compound  space group  system  lab value  method  remark  result
CaPbCdO₂I₂  Cm  -  -  DD-RSH-CAM  -  calculated band-gap energy 4.42 eV
GaAl₃P₂As₂  Pmm2  P = 3 GPa  -  r²SCAN  without LO-TO splitting  highest phonon wavenumber at q = 0 (without LO–TO splitting) 463 1/cm
HgSb₂Se₂Cl₂  C2/m  -  -  PBEsol+D3  -  CBM effective mass 0.19 mₑ
Pd  Fm3̄m  -  plasma energy 5.5 eV  BLYP  -  density of states within about 0.2 eV of the Fermi energy 2.497 states/eV per atom; mean carrier speed at the Fermi energy 2.538 10⁵ m/s; orientationally averaged unscreened plasma frequency 6.516 eV; direction-averaged resistivity scaling figure of merit (ρ_0λ) 4.872 10⁻¹⁶ Ω m²
Ge₄SeTe₃  Cmmm  -  -  HSE  doubtful  CBM effective mass 0.05 mₑ
WRu₂Ni  P4/mmm  uniaxially strained by +1% along [001]  -  r2SCAN+rVV10  -  density of states within about 0.2 eV of the Fermi energy 0.522 states/eV per atom; mean carrier speed at the Fermi energy 5.030 10⁵ m/s; strain energy 1.011 meV per atom; uniaxial normal stress (compression negative) 2.425 GPa
Rh₃AsP  I2₁2₁2₁  ε_biax = +1.6% in the (100) plane  -  r²SCAN  without LO-TO splitting  highest phonon wavenumber at q = 0 (without LO–TO splitting) 386 1/cm
TaNbW₂  Imm2  -  -  DFT-LDA  -  calculated band-gap energy 0.00 eV